formula; case; method; smallest bond length d(C–F) [Å]; C-F bond length (max) [Å]; bonded C–C distance [Å]; C(adsorbate)-O(surface) bond distance [Å]; height z (z = 0 at the top heavy atom of the adsorbate-free surface) [Å]
clean α-Al2O3(0001) surface; C atom (bonded to 2 F and C, and to O of the surface) of intact adsorbed hexafluorobutadiene, coverage 0.73 × 10¹⁴ cm⁻²; r²SCAN+rVV10; 1.33; 1.36; 1.51; 1.41; 1.5